Calculated properties

bare Ru(0001), reaction Pt(MeCp)Me3 → Pt(MeCp)Me2* + Me* (dissociative adsorption), 1.01 nm² cell by r2SCAN+rVV10 (remark: this method missed its lab check on barriers; a barrierless path may exist; a higher saddle may lie on the way; a lower path may exist; the path was followed in a higher electronic state) -> surface reaction barrier from the adsorbed reactant, E<sub>act</sub> 0.90 eV, maximum uphill energy along the reaction pathway, from any state to any later one 0.90 eV
Si(100)-(2×1):H, one H per surface dimer atom, reaction Si-H* + Cu(hfac)2 → Si-Cu(hfac)* + Hhfac (ligand exchange on a hydrogen-ended surface), 1.18 nm² simulation cell by transition-state theory on rev-vdW-DF2//r2SCAN+rVV10 (remark: not checked against measurements; crowded by its periodic images) -> log10 of the rate constant in s⁻¹ from the adsorbed state at 100 °C 0.6, log10 of the rate constant in s⁻¹ from the adsorbed state at 200 °C 3.2, log10 of the rate constant in s⁻¹ from the adsorbed state at 300 °C 5.0, log10 of the rate constant in s⁻¹ from the adsorbed state at 400 °C 6.2
SiF<sub>4</sub> + CH<sub>3</sub>CH<sub>2</sub>OH → SiF<sub>3</sub>OCH<sub>2</sub>CH<sub>3</sub> + HF (gas-phase protonolysis) by r2SCAN-D4//ωB97X-D3(BJ) (remark: the same calculation in ωB97M-V missed its lab check on activation energies) -> enthalpy barrier at 298 K with respect to the free reactants on the singlet potential energy surface 60.4 kJ/mol
hexagonal lanthanum sesquioxide, H in an interstitial position neighboring a Hf dopant on a La site, charge +2, C1 symmetry, atom: the defect's H, with 1 O, 1 Hf and 2 La as neighbours by r2SCAN -> largest wavenumber from the one-atom partial Hessian (rest of the lattice frozen) 3076 cm-1, second-highest vibrational wavenumber from the single-atom partial Hessian (all other atoms frozen) 1073 cm-1, single-atom vibrational frequency in the softest direction with all other atoms frozen 899 cm-1
zircon-type hafnium(IV) silicate, Si-on-Hf antisite neighboring a N dopant on an O site, lowest-energy configuration for each charge state by r2SCAN (remark: not checked against measurements) -> Ω<sub>rel</sub> at q = 0 -10.0 Å³
argutite (germanium(IV) oxide), Co dopant on a Ge site, net spin moment: 2 μB for charge -1, 3 μB for charge -2, metastable defect configuration for charge -1 by HISS (remark: a lower electronic state was found; this method missed its lab check) -> ε(−1/−2) − E<sub>v</sub> 3.08 eV, E<sub>c</sub> − ε(−1/−2) 1.96 eV
inward diffusion of Cl at hexagonal MoSi<sub>2</sub>(10-11) terminated by Si, 1.4 × 10¹⁴ Cl atoms/cm², from the preferred adsorption site to the preferred site up to 2.15 Å below the surface by RPBE on rescaled rev-vdW-DF2 geometries (remark: not checked against measurements; a lower route may have been missed; the saddle leads to a state with a displaced host atom) -> overall activation energy (no ZPE) 7.84 eV
trinickel silicide [Pm-3m], Au dopant on a Si site by PBEsol on r2SCAN geometries (remark: not checked against measurements) -> Au impurity formation energy, referenced to bulk Au and bulk Si 3.29 eV
gallium mononitride, Sc dopant on a Ga site neighboring a Mn dopant on a Ga site, charge +2, spin 1, about Cs symmetry, nucleus: Sc with 4 N at 2.04 to 2.14 Å, part of the defect, 3.18 Å from the atom with the most spin by HSE06 (remark: not checked against measurements) -> e²qQ/h of ⁴⁵Sc -10.7 MHz, EFG asymmetry parameter η 0.55
gas-phase oxidative addition MoHCp(CO)2 + Si2H6 → MoH(SiH3)2Cp(CO)2 by PW6B95-D3(BJ)//ωB97X-D3(BJ) (remark: the same calculation in ωB97M-V missed its lab check on activation energies) -> enthalpy barrier at 298 K with respect to the free reactants on the singlet potential energy surface -45.1 kJ/mol
substrate-free SnO<sub>2</sub> film (tetragonal rutile, P42/mnm) with (110) orientation and 6 layers of cations, p(2×1), clean surfaces, 2 substitutional N at O sites with 1 O vacancy per 43 Å² cell, dopants in the second cation layer from the surface by one-shot HSE06 on r2SCAN+rVV10 orbitals and geometries (remark: not checked against measurements; the k-mesh can miss a band edge) -> ionisation energy I for the face near the dopant sites 8.63 eV, IE (face away from the dopants) 8.44 eV, electron affinity (E<sub>vac</sub> − E<sub>C</sub>), near-dopant face 6.59 eV, electron affinity of the far surface 6.40 eV, theoretical band gap (counting any surface states) 2.04 eV
Ir(111), with a quarter layer of O in fcc hollows (2×2), Mo atom (bonded to 5 Cl, and to O of the surface) of intact adsorbed MoCl5, coverage 0.98 per nm² by PBEsol ΔSCF on r2SCAN+rVV10 geometries (remark: its lab check passed, but had no case like this; may be in another magnetic state; its calibration, in a metal, may not carry over; at best metastable, as a reacted form is lower; a bond of the surface opens; less sure for a transition metal in a compound) -> Mo 3d5/2 core-level binding energy (CLBE, Fermi-level reference, aligned to one measured peak) 229.43 eV
aqueous cleavage of the Ge-O bond of GeH2(GeH3)-OH (a cluster model of germanium) by acid hydrolysis with H3O⁺, microsolvated by 3 extra waters, 1 mol/L etchant, associative route by LC-ωPBE-D3(BJ)/SMD//B3LYP-D4 (remark: this method missed its lab check) -> G(reactant complex) − G(separated reactants) at 25 °C 16.4 kJ/mol, Gibbs free energy of the intermediate (adduct) relative to the separated reactants at 25 °C 24.0 kJ/mol, Gibbs free energy of the product complex relative to the separated reactants at 25 °C 20.6 kJ/mol
near-interface Si vacancy in Al<sub>2</sub>O<sub>3</sub>/Si(001), 8.6 Å into the Si from interface 2, the lower (001) face of Si against Al2O3, at a site bonded to 4 Si, Fermi level at the VBM of Si, against Si by r2SCAN (remark: one site in one model; a nearby site is lower; a lower state of another sort isn't counted; not checked against measurements) -> E^f (q = +2) 4.39 eV
boron nitride [F-43m], H in an interstitial position neighboring a N-site vacancy, charge +1, spin 1/2, about C3v symmetry, nucleus: N with 4 B at 1.54 to 1.56 Å, 2.21 Å from the atom with the most spin, mean of 3 alike by PBEsol on HSE06 geometries (remark: the sign means little, as η is near 1) -> C<sub>Q</sub>(¹⁴N) 0.21 MHz
amorphous indium zinc oxide with an atomic In:Zn ratio of 1:1, In atom (bonded to 5 O and 1 H; to 5 O without the defect; 1.85 Å from the defect) at interstitial H (charge -1; as H on metal; nearest metals In at 1.8 Å, In at 1.9 Å, Zn at 2.9 Å, Zn at 3.0 Å and Zn at 3.2 Å) by LAK on r2SCAN geometries (remark: such values missed their lab check, which had only other elements; a learned potential made the glass; usually not the lowest form at this charge) -> ¹¹⁵In C_Q 202 MHz
gaseous CrO2H(OiPr), name: hydrido(isopropoxo)dioxochromium by G0W0@ωB97X-D3(BJ)//ωB97X-D3(BJ) (remark: not checked against measurements) -> ionisation energy of occupied level 1, counted from the highest, degenerate levels grouped 11.4 eV, ionisation energy of occupied level 2, counted from the highest, degenerate levels grouped 11.6 eV, ionisation energy of occupied level 3, counted from the highest, degenerate levels grouped 11.9 eV, ionisation energy of occupied level 4, counted from the highest, degenerate levels grouped 12.4 eV, ionisation energy of occupied level 5, counted from the highest, degenerate levels grouped 13.2 eV, ionisation energy of occupied level 6, counted from the highest, degenerate levels grouped 13.4 eV
reaction Sc(Me-amd)Cp2* → Sc(cyclo[CCHCHCHCH])(Me-amd)(Cp)* + H* on Al/Sc-terminated Al3Sc(111) precovered with 6.9 H per nm², 2.03 nm² cell, Me-amd: N,N'-dimethylacetamidinate by rev-vdW-DF2 (remark: the surface itself rearranges; the search may have missed a lower arrangement of the layer) -> C-H bond length in the transition state (breaking bond) 1.64 Å, transition-state imaginary-mode wavenumber with immobile slab atoms, sign dropped 752 cm-1, q<sub>Bader</sub>(ads) at the TS -0.92 e, ZPE(TS) − ZPE(reactant state) -0.18 eV
TiO<sub>2</sub>-terminated tetragonal SrTiO<sub>3</sub>(001), initially bare, with 5.0 O per nm² each replaced by 2 F, removal of one surface atom as SrF2(g), in-plane supercell area: 1.21 nm2 by HSE06//r2SCAN+rVV10 (remark: not checked against measurements; a rebuilt layer, which a real surface needn't reach; an upper bound; the slab may be too thin) -> lowest-energy removal cost among the sites examined, any ligands taken off the surface 5.38 eV
4H-SiC(000-1), with one H on each top C atom, etch step (*Si)3CH + H(g) → (*Si)2CH2 + *Si• (H• breaking the C-Si back bond, from the C side), 0.98 nm² cell by r2SCAN+rVV10 (remark: this method missed its lab check on barriers; a lower path may exist; on the hexagonally stacked one of this polytype's two terraces; semilocal DFT tends to lower or remove radicals' barriers) -> E(TS) − E(adsorbed reactants) 1.11 eV, saddle-point energy relative to the separated-reactant asymptote 1.03 eV, reverse barrier height 0.65 eV, largest energy rise from any state to a later one on the reaction profile (overall barrier) 1.11 eV
OH/H-terminated Ge(100)-(2×1) (one of each per dimer, all OH on the same side of the dimer row), surface Ge atom (bonded to H and 2 Ge, and to O of the adsorbate; 1.6 Å below the adsorbate-free surface's top heavy atom) beside reacted O3 (split into O (on Ge) and O2 (on Ge)), at a coverage of 0.78/nm² by r2SCAN on r2SCAN+rVV10 geometries (remark: other products may be lower) -> Bader effective charge of germanium in the ground state 0.89 e, q<sub>Bader</sub>(Ge) with the core hole (hole charge included) 0.74 e
amorphous-phase Ga<sub>2</sub>O<sub>3</sub>, O atom (bonded to 3 Ga; 2.65 Å from the defect) at an O vacancy (charge +2; the missing O was bonded to 3 Ga; nearest metals Ga at 1.8 Å, Ga at 2.1 Å, Ga at 2.4 Å, Ga at 2.8 Å and Ga at 3.3 Å) by LAK on r2SCAN geometries (remark: such values missed their lab check; a learned potential made the glass; the structure isn't a minimum in HSE06; includes a lasting rearrangement of the glass) -> ¹⁷O NMR quadrupolar coupling parameter C_Q 4.54 MHz
substitutional Hf at the Zr site 1.1 Å below the Si-terminated ZrSi<sub>2</sub>(021) surface, cell axes ordered c < a < b by RPBE on rescaled rev-vdW-DF2 geometries (remark: the same calculation in rev-vdW-DF2 missed its lab check on pure metals) -> substitution energy of Hf for Zr relative to bulk Hf and bulk Zr 0.25 eV, seg. energy (ref. like site at depth 4.6 Å, negative favors this site) -0.02 eV
a-HfO<sub>2</sub>/a-InGaZnO<sub>4</sub> stack, Hf atom (bonded to 6 O at 2.01 to 2.16 Å; 4.0 Å from the defect's centre; 4.3 Å into the amorphous HfO2 from the interface) at interstitial O (charge -2; 5.8 Å into the amorphous HfO2 from the interface) in a stack by HSE06 ΔSCF (remark: atoms' shifts narrowly missed their lab check; one small model of the interface; includes a wider rearrangement of the stack; atoms move off their sites; the frozen core made Hf's shifts 21% too large in test molecules) -> hafnium 4f binding energy minus its average over the interior of the amorphous HfO<sub>2</sub> lacking the defect -0.35 eV
tetragonal (P42/nmc) HfO2 with Al on 6.25% of the cation sites and Ta on 6.25% of the cation sites, clamped to the polar phase's (001) plane at +2% biaxial strain, in its own lowest orientation, one quasi-random Hf28Al2Ta2O64 cell by HSE06 on r2SCAN+rVV10 geometries (remark: the same calculation in r2SCAN+rVV10 missed its lab check; the tetragonal cell is distorted, and is tetragonal only on average) -> relative energy ΔE (vs. monoclinic film) 94.0 meV per formula unit
transition state for gas-phase ligand exchange between Al(C<sub>2</sub>H<sub>5</sub>)(CH<sub>3</sub>)Cl and Zn(C<sub>2</sub>H<sub>5</sub>)<sub>2</sub> to give Al(C<sub>2</sub>H<sub>5</sub>)<sub>2</sub>Cl and Zn(C<sub>2</sub>H<sub>5</sub>)(CH<sub>3</sub>), on the S = 0 spin surface by ωB97X-D3(BJ) -> Zn-C distance (forming bond) 2.35 Å, MBO(Zn···C) for the bond being formed 0.34
Al<sub>3</sub>Cu<sub>2</sub> [P-3m1], isolated 2 nm thick (0001) slab, slab of 20 atomic planes cleaved to leave Al 0.95 Å above the underlying Cu plane on each face, conduction along [1-100] at 300 K by PBEsol on rescaled r2SCAN geometries (remark: not checked against measurements; run without spin, though it may be magnetic) -> ballistic conductance per unit width 15.8 G₀/nm, specific ballistic conductance G<sub>b</sub>/A 0.612 ×10¹⁵ S/m², (G<sub>bal</sub>/A)/(G<sub>bal</sub>/A)_bulk 1.04, bulk-normalized conductivity (CRTA, same τ as bulk) 0.888
low-cristobalite SiO<sub>2</sub>(101) carrying 4.9 single (Q³) SiOH groups per 100 Å², reaction OH* + NH3 → NH2* + H2O (surface group's replacement), computational cell spanning 1.63 nm^2 by HSE06-D3(BJ)//r2SCAN+rVV10 (remark: not checked against measurements; a higher saddle may lie on the way) -> E(TS) − E(adsorbed reactants) 1.76 eV, saddle-point energy relative to the reactant asymptote 1.05 eV, reverse activation energy relative to the adsorbed products 1.37 eV
Na at the coincidence interface of Cu(111) with β-Si3N4(0001), one solute atom per 0.50 nm², matched at 9:1 surface cells, rotated by 0°, Si3N4 strained by -0.3% and -0.3% by r2SCAN (remark: this method missed its lab check; an idealized interface, with no sites tried inside the Si3N4; may not be fully relaxed; the conductor would break within itself first; the fracture surfaces are metastable; includes a transfer of charge that parted faces wouldn't have) -> Δ(2γ_int) per solute atom in the Rice-Wang model, solute on the Si<sub>3</sub>N<sub>4</sub> fracture surface (negative = embrittling) -2.23 eV, ΔW<sub>sep</sub> (solute on the Si<sub>3</sub>N<sub>4</sub> fracture surface) -0.72 J/m2
reaction SiH<sub>2</sub>I<sub>2</sub>* → SiHI<sub>2</sub>* + H* on Ru/Si-terminated CsCl-type RuSi(110) precovered with 14.4 Si per nm², periodic surface cell of 0.97 square nanometres by r2SCAN+rVV10//rev-vdW-DF2 (remark: the same calculation in rev-vdW-DF2 missed its lab check on clean surfaces' barriers; the surface itself rearranges; it binds differently on the clean surface; the clean surface's value is doubtful) -> TS energy shift, covered minus clean surface, gas-referenced 1.93 eV
molybdenum [Im-3m], ordered alloy with V substituting for 1 of 16 Mo atoms, charge-neutral Mo<sub>15</sub>V cell with Pm-3m symmetry, uniaxial tensile loading along [100], all other stress components relaxed to zero by PBEsol -> true tensile stress at 1% strain 3.90 GPa, true tensile stress at 2.5% strain 9.29 GPa, true tensile stress at 5% strain 17.2 GPa, true tensile stress at 7.5% strain 24.0 GPa, true tensile stress at 10% strain 28.4 GPa, true tensile stress at 11.2% strain 29.5 GPa
O-site N near the a-Al<sub>2</sub>O<sub>3</sub>/a-InGaZnO<sub>4</sub> interface, within non-crystalline InGaZnO<sub>4</sub>, 2.7 Å from interface no. 2 by HISS (remark: one site in one model; the defect moves or rebonds away from this site; an unsure charge correction; the same calculation in HSE06 missed its lab check) -> (+5/+4) charge transition level above the VBM of amorphous InGaZnO<sub>4</sub> 1.63 eV